Calculated properties

| Crystal | Space group | Case | Method | Remark | Result |
|---|---|---|---|---|---|
| polar Pca2₁ phase of ZrO2 with 6.25 cat.% Si | - | epitaxially strained to the (001) plane of the polar phase at -1% biaxial strain, in its own lowest-energy orientation, single Zr30Si2O64 SQS | r²SCAN+rVV10 | - | effective coordination of Si atoms 4.9; average bond length of Si 1.733 Å; effective coordination of Zr atoms 6.5; average bond length of Zr 2.127 Å; effective coordination of O atoms 3.1; average bond length of O 2.079 Å |
| reactant complex of the gas-phase reaction MoH2Cp2 + SiH3OH → MoH(OSiH3)Cp2 + H2 | - | singlet; second reactant: a molecular model of a lone silanol, in its smallest model; surface modeled: silica | ωB97X-D3(BJ) | - | Mo-H internuclear distance for the bond broken in going from reactants to products 1.68 Å; MBO(Mo–H) for the bond broken during the reaction 0.83; H-O internuclear distance for the bond broken in going from reactants to products 0.98 Å; MBO(H–O) for the bond broken during the reaction 0.87; Mo–O distance (bond formed in the reaction) 3.61 Å; Mo-O Mayer bond order (bond formed by the reaction) 0.00 |
| gaseous Cd(OH)2 | - | - | PBE0-D3(BJ) | - | molecular dipole moment 1.78 D; HOMO energy, E_HOMO -8.21 eV; calculated HOMO–LUMO gap 6.65 eV; ZPE 66.2 kJ mol⁻¹; entropy at 298 K and standard pressure 302 J/(mol K); harmonic frequency of the mode with the highest IR intensity 649 cm⁻¹ |
| non-crystalline InGaZnO4 | - | O atom (bonded to 1 In, 1 Ga and 2 Zn; to 1 In, 1 Ga and 1 Zn without the defect; 3.62 Å from the defect) at interstitial H (charge +1; as a hydroxyl; nearest metals Ga at 2.4 Å, Zn at 2.6 Å, Ga at 2.6 Å, Ga at 3.1 Å and Zn at 3.1 Å) | r2SCAN meta-GGA | not checked against measurements; a learned potential made the glass; without the cell's charged background, about 0.2 eV higher per unit of positive charge; with the core hole its sign may differ | initial-state O 1s core-level shift (CLS) from the mean O binding energy in the defect-free film 0.61 eV; initial-state oxygen 1s core-electron binding energy minus that of the same atom without the defect 0.34 eV |
| a free-standing (-111) film of 6 cation layers cut from monoclinic (P21/c) HfO2 | - | bare, doped with 1 N for O and 1 F for O per 44 Å² cell, dopants in the outermost cation layer | LDA on r²SCAN+rVV10 geometries | not checked against measurements | solution energy (taking up HF and NH3 and giving off H2O) 0.916 eV per N; doping-induced change in the vacuum level difference (dopant-side surface minus opposite surface) -0.40 eV |
| antipolar o-phase (Pbca) of HfO2 in which N replaces 3.12% of the host anions and charge-balancing vacancies take up 1.56% of the O sublattice | - | fully relaxed Hf32O61N2 supercell | HSE06 on r²SCAN+rVV10 geometries | not checked against measurements | HOMO energy relative to the polar Pca2_1 phase, anion-aligned 0.05 eV; conduction-band offset relative to the polar Pca21 phase (anion-aligned) -0.03 eV |
| gaseous CoH2 | - | name: cobalt dihydride | PBE0-D3(BJ)//ωB97X-D3(BJ) | not checked against measurements | adiabatic ionization energy (AIE) including structural rearrangement of the cation 7.43 eV; vertical electron affinity (VEA) 1.34 eV; EA (adiabatic) 1.36 eV; vertical photodetachment energy of the anion 1.35 eV |
| rutile SnO2 | P42/mnm | 300 K, relaxation-time approximation | PBEsol (partly with r²SCAN force constants) + Boltzmann transport (3- and 4-phonon and isotope scattering) | - | frequency below which phonons contribute 10% of κL 0.74 THz; frequency below which phonons contribute 50% of κL 3.0 THz; frequency below which phonons contribute 90% of κL 6.8 THz |
| near-interface O vacancy in Al2O3/Al0.25Ga0.75N(0001) | - | 1.1 Å into the amorphous Al2O3 from interface 2, the N face, (000-1), of Al0.25Ga0.75N against Al2O3, total charge +1, reaction: H in the O vacancy → the vacancy + H on a nearby anion | HSE06 hybrid DFT | one path at one site in one model; the products have a lower arrangement; not checked against measurements | barrier height for the reverse reaction 0.88 eV; reaction energy (negative = exothermic) 1.28 eV |
| the gas-phase ion-pair formation e⁻ + TiCl(OMe) → TiCl⁺ + OCH3⁻ + e⁻ | - | - | ωB97M-V//ωB97X-D3(BJ) | not checked against measurements; unsure, as CCSD(T) disagrees | reaction threshold energy from thermochemistry at 0 K 10.19 eV |
| an isolated pair of neutral O and Cu atoms | - | lowest electronic state found, relative to the separate atoms | scalar-relativistic r²SCAN | not checked against measurements | potential energy of interaction with the atoms 0.4 Å apart 901.9 eV; potential energy of interaction with the atoms 0.45 Å apart 625.2 eV; potential energy of interaction with the atoms 0.5 Å apart 441.4 eV; potential energy of interaction with the atoms 0.6 Å apart 233.2 eV; potential energy of interaction with the atoms 0.7 Å apart 131.3 eV; potential energy of interaction with the atoms 0.8 Å apart 76.60 eV |
| CoSi2 | Fm-3m | fluorite-type structure, in shear on (001) along [110], other stresses relaxed | DFT (PBEsol) | past the first instability in r2SCAN | true stress in shear at 14% strain 10.1 GPa; true stress in shear at 15.8% strain 10.5 GPa; true stress in shear at 17.5% strain 11.8 GPa; true stress in shear at 21% strain 15.4 GPa; true stress in shear at 24.5% strain 19.0 GPa; true stress in shear at 28% strain 22.2 GPa |
| SiO2(101) surface (α-cristobalite) bearing 4.9 OH/nm² as single silanols | - | reaction O-H* + SiH4 → O-SiH3* + H2 (first ligand exchange), slab model with a 1.63 nm² lateral cell | transition-state theory on HSE06-D3(BJ)//r²SCAN+rVV10 | r2SCAN+rVV10 missed its lab check on barriers | common logarithm of the barrier-crossing frequency per free site, in s⁻¹, from the gas at 1 Torr and 100 °C -15.5; common logarithm of the barrier-crossing frequency per free site, in s⁻¹, from the gas at 1 Torr and 200 °C -11.7; common logarithm of the barrier-crossing frequency per free site, in s⁻¹, from the gas at 1 Torr and 300 °C -9.3; common logarithm of the barrier-crossing frequency per free site, in s⁻¹, from the gas at 1 Torr and 400 °C -7.5; log10 k (s⁻¹) for barrier crossing from the adsorbed state, 100 °C -9.6; log10 k (s⁻¹) for barrier crossing from the adsorbed state, 200 °C -5.3 |
| gas-phase reaction H2O2 → 2 OH | - | - | optB88-vdW//PBE0-D3(BJ) | not checked against measurements | reaction enthalpy at 298 K 229.0 kJ mol⁻¹ |
| gas-phase dissociative electron attachment e⁻ + HfF2(NMe2)2 → HfF(NMe2)2 + F⁻ | - | - | PBE0-D3(BJ)//ωB97X-D3(BJ) | not checked against measurements | reaction threshold energy from thermochemistry at 0 K 3.56 eV |
| F-terminated amorphous Al2O3 (7.2 F nm⁻²) | - | S atom (bonded to 2 H, and to Al of the surface; donating an H bond to F) of intact adsorbed H2S, adsorbed at a surface density of 0.90 × 10¹⁴ per cm² | r²SCAN on r²SCAN+rVV10 geometries | one small patch, and a learned potential made the glass; the surface is metastable, as it has a lower form; a bond of the surface opens | ground-state Bader charge of S -0.13 e; atoms-in-molecules (AIM) charge on S with the core vacancy present and its charge counted -0.11 e; adsorbate Bader electron gain in the core-hole state (overstates charge transfer) 0.16 |